DFT (PBEsol) predicts that ordered Ga0.5Al0.5As0.75Sb0.25 [Cmm2] has a volume of 24 Å³ per atom. HSE06 hybrid DFT gives Sr2IrCd [Cm] a volume of 36 Å³ per atom. r2SCAN+rVV10 gives ordered Al0.5Ga0.5SbO4 [P2] a volume of 10 Å³ per atom. DFT (PBEsol) predicts that Sr2AlFeO6 [Fm-3m] (remark: not the ground state) has a volume of 11 Å³ per atom. HSE06 hybrid DFT gives Ba2SrMoO6 [Fm-3m] a volume of 16 Å³ per atom. HSE06 hybrid DFT predicts that MgLa2SiO6 [I4/m] (+2.4% (001) biaxial strain) has a volume of 11 Å³ per atom. HISS predicts that Y4Hg3Zn [P4/mmm] (at 8 GPa) has a volume of 23 Å³ per atom. GFN1-xTB (tight binding) predicts that Ga6P2As3Sb [P3m1] has a volume of 24 Å³ per atom. HSE06 hybrid DFT gives In2BiSb [P-4m2] a volume of 37 Å³ per atom. rVV10 gives HfTi2S5Se [P3m1] a volume of 21 Å³ per atom. DFT (PBEsol) predicts that Mg2Cd5S7 [R3m] has a volume of 24 Å³ per atom. HSE06 hybrid DFT predicts that TaNbMo [I4/mmm] has a volume of 17 Å³ per atom. HSE06 hybrid DFT gives Tl2CuSbS4 [I-42m] a volume of 29 Å³ per atom. DFT (PBEsol) gives Ba2CaSeO6 [Fm-3m] a volume of 14 Å³ per atom. DFT-LDA gives ordered Mg0.2Zn0.8S0.2Se0.8 [R3m] a volume of 22 Å³ per atom. SevenNet-0 (machine-learned potential) gives Cs2SbO3F [I4mm] a volume of 20 Å³ per atom.